Task: estimate the HSE result for a missing N atom paired with a Mg substitutional on B in c-BN (charge +1, spin 1/2, about C3v symmetry, nucleus: B with 3 N at 1.48 to 1.49 Å, with the most spin, mean of 3 alike) (remark: in a test radical the isotropic part was over 25% off the all-electron value).
Answer: isotropic ¹¹B hyperfine coupling a 7.20 MHz and axial ¹¹B hyperfine coupling b (A∥ = a + 2b) 10.2 MHz